Simulation summary

Ta4Cr (space group R-3m), on the lattice of V4Cr | r2SCAN meta-GGA | mean nearest-neighbor separation: 2.515 Å | mean first-shell distance at the Ta site: 2.657 Å
Pt2CuGa (space group P4/mmm), on the lattice of Pt2CuAl | r2SCAN meta-GGA | mean nearest-neighbor separation: 2.644 Å | ⟨dNN⟩ (Ga site, 12-fold coordination): 2.697 Å
SnCd4Se5 (space group No. 82), (001)-plane biaxial strain: +3%, cell clamped out of plane | r2SCAN meta-GGA | mean nearest-neighbor separation: 2.737 Å | shortest bond length from Se to its first coordination sphere: 2.713 Å | longest Se bond length in the first coordination shell: 2.947 Å
α′-Ga2S3 (space group No. 9) | HSE06 hybrid DFT (remark: doubtful: two programs disagree under PBEsol) | mean nearest-neighbor separation: 2.249 Å | shortest bond length from Ga to its first coordination sphere: 2.204 Å
thortveitite (Sc2Si2O7) (space group No. 12), uniaxially strained by +1% along [001], zero transverse strain | r2SCAN meta-GGA | mean nearest-neighbor separation: 1.712 Å | shortest bond length from Si to its first coordination sphere: 1.613 Å | longest Si bond length in the first coordination shell: 1.636 Å
Li3LaSb2 (space group No. 164), lattice fixed to that of Li3LaBi2 | HSE06 hybrid DFT | mean nearest-neighbor separation: 2.928 Å | ⟨dNN⟩ (Sb site, 10-fold coordination): 3.128 Å
MgCd2S3 (space group No. 164), (0001)-plane biaxial strain: -1.5%, cell clamped out of plane | r2SCAN meta-GGA | mean nearest-neighbor separation: 2.645 Å | shortest bond length from Mg to its first coordination sphere: 2.600 Å | longest Mg bond length in the first coordination shell: 2.600 Å
LiCa4P3N6 (space group No. 229), lattice fixed to that of LiCa4B3N6 | r2SCAN meta-GGA | mean nearest-neighbor separation: 1.857 Å | ⟨dNN⟩ (P site, 2-fold coordination): 1.550 Å
ZrTiS6 (space group No. 6), +3.6% shear deformation between [010] and [001] | r2SCAN+D3(BJ) | mean nearest-neighbor separation: 2.287 Å | shortest bond length from Zr to its first coordination sphere: 2.565 Å | longest Zr bond length in the first coordination shell: 2.707 Å
In2Al2NAs3 (space group No. 156), lattice fixed to that of In2Al2NP3 | r2SCAN meta-GGA | mean nearest-neighbor separation: 2.297 Å | ⟨dNN⟩ (As site, 4-fold coordination): 2.420 Å
In3GaAl2N6 (space group No. 156), (0001)-plane biaxial strain: +2.4%, cell clamped out of plane | HSE06 hybrid DFT | mean nearest-neighbor separation: 1.999 Å | shortest bond length from In to its first coordination sphere: 2.116 Å | longest In bond length in the first coordination shell: 2.204 Å
Sn2Ge2SSe3 (space group R3m), +1.5% uniaxial strain along [11-20], other dimensions held | r2SCAN meta-GGA | mean nearest-neighbor separation: 2.702 Å | shortest bond length from Sn to its first coordination sphere: 2.697 Å | longest Sn bond length in the first coordination shell: 3.357 Å
Cs2NaYBr6 (space group No. 225), lattice fixed to that of Cs2NaYCl6 | r2SCAN meta-GGA | mean nearest-neighbor separation: 2.897 Å | ⟨dNN⟩ (Br site, 2-fold coordination): 2.684 Å
CsZn2BO3Cl2 (space group No. 155), (0001)-plane biaxial strain: -1.5%, cell clamped out of plane | HSE06 hybrid DFT | mean nearest-neighbor separation: 1.919 Å | shortest bond length from Cs to its first coordination sphere: 3.395 Å | longest Cs bond length in the first coordination shell: 3.395 Å
Ga2Al3N5 (space group No. 139), +3.6% shear deformation between [110] and [001] | r2SCAN meta-GGA | mean nearest-neighbor separation: 2.035 Å | shortest bond length from Ga to its first coordination sphere: 2.058 Å | longest Ga bond length in the first coordination shell: 2.082 Å
KRb3Pt2H4 (space group No. 115), uniaxially strained by -2.4% along [100], zero transverse strain | r2SCAN meta-GGA | mean nearest-neighbor separation: 2.117 Å | shortest bond length from H to its first coordination sphere: 1.655 Å | longest H bond length in the first coordination shell: 1.656 Å
Hg2Zn3SSe4 (space group R3m), +3.6% biaxial strain in the (11-20) plane, other dimensions held | r2SCAN meta-GGA | mean nearest-neighbor separation: 2.532 Å | shortest bond length from S to its first coordination sphere: 2.372 Å | longest S bond length in the first coordination shell: 2.609 Å
AlIn3NP3 (space group No. 8), +3.6% shear deformation between [100] and [010] | r2SCAN meta-GGA | mean nearest-neighbor separation: 2.255 Å | shortest bond length from P to its first coordination sphere: 2.369 Å | longest P bond length in the first coordination shell: 2.574 Å
Au2HgPbTe4 (space group No. 121), lattice fixed to that of Au2HgGeTe4 | r2SCAN meta-GGA | mean nearest-neighbor separation: 2.702 Å | ⟨dNN⟩ (Pb site, 4-fold coordination): 2.889 Å
WC (space group Cmcm), on the lattice of WB | DFT (PBEsol) | mean nearest-neighbor separation: 2.041 Å | ⟨dNN⟩ (C site, 2-fold coordination): 2.124 Å
ZrMoSe3Te (space group P3m1), +3% shear strain between [1-100] and [0001] | r2SCAN+rVV10 | mean nearest-neighbor separation: 2.647 Å | shortest bond length from Zr to its first coordination sphere: 2.666 Å | longest Zr bond length in the first coordination shell: 2.684 Å
TiPd2 (space group No. 139), uniaxially strained by -3% along [001], zero transverse strain | r2SCAN meta-GGA | mean nearest-neighbor separation: 2.658 Å | shortest bond length from Pd to its first coordination sphere: 2.658 Å | longest Pd bond length in the first coordination shell: 3.247 Å
Ca2AuMg (space group No. 123), lattice fixed to that of Ca2AuAg | r2SCAN meta-GGA | mean nearest-neighbor separation: 3.155 Å | ⟨dNN⟩ (Mg site, 8-fold coordination): 3.155 Å
CoPtF6 (space group No. 148), (10-10)-plane biaxial strain: +1.6%, cell clamped out of plane | HSE06 hybrid DFT | mean nearest-neighbor separation: 1.949 Å | shortest bond length from Co to its first coordination sphere: 2.036 Å | longest Co bond length in the first coordination shell: 2.053 Å